Calculated properties

According to r²SCAN, a (11-20) slab of rhombohedral MgCdTe2 in R3m, #160 has a surface formation energy of 0.33 J/m2.
According to r²SCAN, a (1-32) slab of triclinic NaAg15Al16Se8S24 in P1, #1 has a surface formation energy of 0.52 J/m2.